First-principles data

compound, case, method, remark, result
aminated monoclinic HfO₂(001) with surface densities of 3.8 bridging NH₂/nm² and 3.8 bridging OH/nm², "band of the bend of OH bonded to two Hf (the lower in wavenumber of 2 such; 3 modes per cell) at the reacting site before the step N-H* + HfCl4 → N-HfCl3* + HCl, lateral cell size 1.1 nm²", PBEsol, such values missed their lab check in r2SCAN+rVV10, intensity-weighted band centre (harmonic) 884 cm-1
"SiO₂(101) (α-cristobalite, 4.9 single silanols/nm²)", "band of the Hf-O stretch of OH bonded to Hf (mixed with the motion of the slab's own bonds; Hf-O stretch of O bonded to Hf and Si; 2 modes per cell) at the reacting site after the step O-Hf(C5H5)2Cl* + H2O → O-Hf(C5H5)2(OH)* + HCl (earlier: HfCp2Cl2 binds at O-H and loses Cl as HCl), lateral cell size 1.6 nm²", rev-vdW-DF2, "such values missed their lab check in r2SCAN+rVV10; the product may have lower forms; less sure, as it couples to atoms that were held", intensity-weighted band centre (harmonic) 540 cm-1
hydroxylated α-Al₂O₃(0001) surface with 15.3 bridging OH groups per nm², "band of the Si-O stretch of O bonded to two Al and Si (mixed with the bend of OH bonded to two Al; skeletal bend at Si bonded to three C and O; one mode per cell) at the reacting site before the step O-SiMe3* + TiCl4 → O-TiCl3* + SiMe3Cl (earlier: SiMe3(NMe2) binds at O-H and loses NMe2 as HNMe2), lateral cell size 1.4 nm²", rev-vdW-DF2, such values missed their lab check in r2SCAN+rVV10, harmonic frequency 905 cm-1
amorphous InGaZnO4 with 6.9 OH per nm², "band of the Ga-O stretch of O bonded to Ga, In and Zn (mixed with the Zn-O stretch of O bonded to two Ga and two Zn; one mode per cell) at the reacting site after the step O-H* + ZnEt2 → O-ZnEt* + C2H6, 1.2 nm² cell", r2SCAN+rVV10, "such values missed their lab check in r2SCAN+rVV10; one small patch, and a learned potential made the glass; noisy force constants; the product may have lower forms; less sure, as it couples to atoms that were held", harmonic frequency 524 cm-1; harmonic frequency with H replaced by D 530 cm-1